1. Cs2YPuO6 (Fm-3m): DFT-r2SCAN net magnetic moment μ 0.0 μB/atom
2. orthorhombic Ni5PdZn6 (Cmmm): DFT-r2SCAN Vzz(Pd) 4.77 ×10²¹ V/m², η of the EFG at Pd 0.08, Pd quadrupolar coupling constant CQ (absolute value) 76.2 MHz, highest pure quadrupole resonance frequency of palladium 22.8 MHz
3. orthorhombic ZrMnFe (Imma): DFT-r2SCAN lightness (L*) 81, CIELAB a* (+ red, − green) -1, b* 3, CIELAB chroma 3
4. tetragonal Tl2SnIBrCl2 (I4mm): r2SCAN+rVV10 shifted to the HSE06 gap static index of refraction (electronic only) 2.36, ε∞ 5.59, refractive index at 589 nm 2.57, long-wavelength birefringence 0.132, birefringence Δn at 589 nm 0.269, photon energy at which the direct absorption coefficient reaches 1 μm⁻¹ 1.84 eV